Simulation summary

| Crystal | System | Method | Remark | Result |
|---|---|---|---|---|
| single gas-phase pair of neutral Rh and W atoms | lowest-energy state found, with respect to the isolated atoms | scalar-relativistic r2SCAN | not checked against measurements; lacks spin-orbit coupling, which matters here | energy relative to the separated atoms at R = 1.8 Å -1.287 eV; energy relative to the separated atoms at R = 2 Å -3.170 eV |
| a-Al₂O₃ (7.2 OH/nm²) | reaction O-H* + Mo(MeCp)(CO)2(NO) → O-Mo(CO)2(NO)* + MeCpH (Mo(MeCp)(CO)2(NO) = dicarbonyl(methylcyclopentadienyl)(nitrosyl)molybdenum) at a full inhibitor layer of bis(dimethylamino)dimethylsilane (bound by SiMe2(NMe2)2 + H* → SiC4H12N* + C2H7N; 1.8 per nm²), less one molecule per cell,, 1.11 nm² periodic slab, gas held at 10 Pa | transition-state theory on HSE06-D3(BJ)//r2SCAN+rVV10 | not checked against measurements; one patch of a glass that a learned potential made; the slab has a lower form; with estimated vibrations | log10 of the net rate per site in s⁻¹ at 150 °C, for this reaction in the absence of competing ones -7.9; log10 of the net rate per site in s⁻¹ at 250 °C, for this reaction in the absence of competing ones -6.9; log10 of the net rate per site in s⁻¹ at 350 °C, for this reaction in the absence of competing ones -6.2 |